Computed values

At the r2SCAN+rVV10 level, the reaction Ru(EtCp)(dmpd) → C14H19Ru* + H* (by C-H scission; Ru(EtCp)(dmpd) = (2,4-dimethylpentadienyl)(ethylcyclopentadienyl)ruthenium) at a full inhibitor layer of acetic acid (bound by AcOH → C2H3O2* + ½ H2; 7.6 per nm²), less one molecule per cell, on clean Ru(0001) surface (in-plane cell area 1.57 nm²) (remark: not checked against measurements) shows an apparent barrier (transition state vs. separated reactants) of 1.12 eV, an activation energy from the adsorbed state of 1.70 eV and a transition-state destabilization by the inhibitor (positive if raised), inhibited minus uninhibited surface at their respective best sites of 2.77 eV.

According to transition-state theory on rev-vdW-DF2//r2SCAN+rVV10, MoOCl4 adsorbed on a full inhibitor layer of trimethoxy(propyl)silane (bound by Si(nPr)(OMe)3 → SiC5H13O2* + CH2O* + ½ H2; 2.0 per nm²) on clean Mo(110) surface (in-plane cell area 1.54 nm²) (remark: not checked against measurements; with estimated vibrations) has a kB T² d ln k_des/dT for molecular desorption at 400 °C of 3.35 eV, a log10 k_des (k_des in s⁻¹) for desorption of the intact molecule at 250 °C of -14.7, a log10 k_des (k_des in s⁻¹) for desorption of the intact molecule at 400 °C of -7.5 and a log10 k_des (k_des in s⁻¹) for desorption of the intact molecule at 550 °C of -3.0.

According to r2SCAN+rVV10, a 5-atom W cluster on TiN(111), with a full layer of O in the places of the next N, and H on one O in three (lowest form found, unreacted with the surface) (remark: this method missed its lab check; rests on an intact structure that is metastable against reacting with the surface; an idealized termination) has an energy gain per atom on clustering of isolated adatoms (positive if clustering is favourable) of 2.31 eV, an adatom detachment energy (one atom, final state an isolated adatom) of 4.08 eV, a formation energy per atom relative to the bulk metal of 3.52 eV, an Eb = (E_slab + n E_atom − E_cluster/slab)/n of 4.83 eV and a binding energy relative to separate adsorbed clusters of 3 and 2 atoms (positive if bound) of 5.75 eV.

According to rev-vdW-DF2//r2SCAN+rVV10, a full inhibitor layer of aniline (bound by aniline → C6H6N* + H*, opening a bond of the surface) on amorphous SiO2 with 4.1 Si-CH3 per nm² (1.45 nm² cell, 2.8 molecules per nm²) (remark: r2SCAN+rVV10 missed its lab check on layers' densities and losses; one patch of a glass that a learned potential made; sensitive to the site; the slab may have a lower form; this layer may not form) has a mean energy of reaction per molecule of -0.60 eV and a re-adsorption reaction energy of the least strongly bound molecule of -0.09 eV.

At the HSE06 ΔSCF on r2SCAN geometries level, an O atom (neighbours In at 2.03 Å (which has 5 O), In at 2.04 Å (5 O), In at 2.36 Å (6 O); 3.99 Å from the defect) at an O vacancy (charge 0; the missing O was bonded to 1 In, 1 Ga and 2 Zn; nearest metals In at 1.6 Å, Zn at 1.8 Å, Ga at 2.3 Å, Zn at 2.8 Å and Ga at 3.4 Å) in amorphous InGaZnO₄ quenched at 270 K/ps (remark: not checked against measurements; a learned potential made the glass) shows an O 1s chemical shift in binding energy, referenced to the average of all O sites in the defect-free film of -1.06 eV.

At the HSE06 on r2SCAN geometries level, a Zn atom (bonded to 4 O; 3.24 Å from the defect) at interstitial H (charge -1; as H on metal; nearest metals In at 1.9 Å, In at 1.9 Å, In at 3.1 Å, Zn at 3.1 Å and Zn at 3.2 Å) in a-In-Zn-O (cation ratio In:Zn = 1:2) (remark: such values missed their lab check; a learned potential made the glass; usually not the lowest form at this charge) shows a ⁶⁷Zn quadrupolar coupling constant C_Q of -19.5 MHz.

At the ωB97M-V//ωB97X-D3(BJ) level, the gas-phase ion-pair formation e⁻ + Rh(MeCp)(CO) → Rh(CO)⁺ + MeCp⁻ + e⁻ (remark: not checked against measurements; a ground state's spin is unsure) shows a thermodynamic threshold energy at 0 K of 8.91 eV.

At the r2SCAN + a Boltzmann size-effect model level, Be₂Cu (Fd3̄m, cubic) ((110)-oriented single crystal, current direction [11̄0], completely diffuse boundary scattering at the surfaces) (remark: not checked against measurements; its bulk resistivity comes from a calculation that missed its lab check) shows a ρ_film (5 nm, 295 K) of 13.6 μΩ cm, a ρ_film (10 nm, 295 K) of 9.78 μΩ cm and a ρ_film (20 nm, 295 K) of 7.44 μΩ cm.

At the DD-RSH-CAM + a hydrogenic model with r2SCAN's band mass level, the Ge_{Te} defect in tellurium-I (remark: an unsure finite-size correction; not converged with the cell's size; spin-orbit coupling matters here, and is left out; this method missed its lab check) shows an acceptor ionization energy (0/-1) of 0.00 eV and a trap depth Ec − Et (0/-1) of 0.44 eV.

According to r2SCAN-D4//ωB97X-D3(BJ), NbCl₅(PH₃) → NbCl₄(PH₃) + Cl (gas phase) (remark: not checked against measurements) has a bond dissociation energy at 0 K of 3.12 eV.

According to rev-vdW-DF2, the band of the bend of SiH bonded to two Si (the higher in wavenumber of 2 such; one mode per cell) at the reacting site after the step Cl* + H* → HCl(g) (with both atoms from the first of two neighbouring top atoms that aren't dimerised (SiH-Cl and SiH-H); each site atom also has an outer H) on otherwise H-covered Si(001)-2×1 (2.4 nm² cell) (remark: not checked against measurements; the product may have lower forms) has a per-cell infrared absorption intensity for light polarized normal to the surface of 0.0 km/mol.

At the binary-encounter-Bethe (BEB) theory on Hartree-Fock orbitals with an ωB97M-V threshold level, gaseous Mo(NtBu)2Br (name: bromobis(tert-butylimido)molybdenum) (remark: not checked against measurements; Hartree-Fock's electronic state may differ from DFT's) shows a maximum total electron ionization cross section σ_max of 32.3 Å² and an electron energy at which the ionization cross section peaks of 75 eV.